r²SCAN ΔSCF on r²SCAN+rVV10 geometries run on InP(110) (clean surface), Zn atom (in C2H5Zn; bonded to C, and to P of the surface) of the adsorbed product of the step ZnEt2 → ZnEt* + Et*, coverage 0.68 per nm² (remark: not checked against measurements; the product may have lower forms) finished: core-level Zn 2p3/2 binding-energy shift (relative to Zn bonded to 2 C in gaseous ZnEt2) = -0.89 eV, initial-state part of the Zn 2p3/2 shift (relative to Zn bonded to 2 C in gaseous ZnEt2) = 1.20 eV, final-state (screening) part of the Zn 2p3/2 shift (relative to Zn bonded to 2 C in gaseous ZnEt2) = -2.09 eV
PBEsol ΔSCF on r²SCAN+rVV10 geometries run on bare wurtzite ZnO(10-10), surface Zn atom (bonded to 3 O, and to N of the adsorbate; 0.1 Å below the adsorbate-free surface's top heavy atom) beside the adsorbed product of the step SiH(NMe2)3 → SiH(NMe2)2* + NMe2*, coverage 0.75 per nm² (remark: its lab check passed, but had no case like this; the product may have lower forms) finished: core-level Zn 2p3/2 binding-energy shift (relative to the substrate's own line) = 1.02 eV